DFT results

* ordered LiTa0.125Nb0.875O3 in R3: HSE06 hybrid DFT calculated band gap with spin-orbit coupling 5.51 eV
* Y12In11GaS36 in Pm: HSE06+D3 calculated band gap with spin-orbit coupling 2.98 eV, density 3.79 g/cm³, energy above competing phases 122 meV/atom
* K16TlBi7Cl40 in Cm: HSEsol calculated band gap with spin-orbit coupling 2.93 eV, density 3.58 g/cm³, energy above competing phases 5 meV/atom
* Bi16Zr7SiO40 in Cm: r2SCANh calculated band gap with spin-orbit coupling 2.25 eV, density 9.08 g/cm³, energy above competing phases 114 meV/atom
* ordered Sn0.875Si0.125O2 in Immm: HSE06 hybrid DFT calculated band gap with spin-orbit coupling 3.00 eV
* Al31C16SbSe8S8 in P1: r2SCANh calculated band gap with spin-orbit coupling 1.17 eV, density 3.32 g/cm³, energy above competing phases 66 meV/atom
* Ag16In7SbB8S32 in I-4: HSEsol calculated band gap with spin-orbit coupling 1.51 eV, density 4.94 g/cm³, energy above competing phases 31 meV/atom
* Sr11Lu24MgO48 in Imm2: HSE06 hybrid DFT calculated band gap with spin-orbit coupling 4.73 eV
* Tl24Zn7SnCl40 in I-4m2: HSEsol calculated band gap with spin-orbit coupling 3.04 eV, density 5.74 g/cm³, energy above competing phases 15 meV/atom
* InSb15Br48 in Cm: HSE06+D3 calculated band gap with spin-orbit coupling 2.98 eV, density 4.66 g/cm³, energy above competing phases 23 meV/atom
* Ba8Sr8Ti15SnO48 in Imm2: r2SCANh calculated band gap with spin-orbit coupling 3.15 eV, density 5.69 g/cm³, energy above competing phases 13 meV/atom
* Ba7MgGa32O56 in C2: HSE06 hybrid DFT calculated band gap with spin-orbit coupling 4.05 eV
* ordered LaZr0.125Ti0.875SbO6 in P312: HSE06 hybrid DFT calculated band gap with spin-orbit coupling 4.74 eV, density 5.54 g/cm³, energy above competing phases 7 meV/atom
* TlAl7Si16O40(O2)4 in P1: HSE06 hybrid DFT calculated band gap with spin-orbit coupling 5.07 eV
* ordered AgGa0.9375Al0.0625Se1.5S0.5 in P1: HSE06 hybrid DFT calculated band gap with spin-orbit coupling 1.60 eV, density 5.31 g/cm³, energy above competing phases 6 meV/atom
* Cd8Al8BiSb7Te8 in P1: HSEsol calculated band gap with spin-orbit coupling 1.37 eV, density 5.32 g/cm³, energy above competing phases 14 meV/atom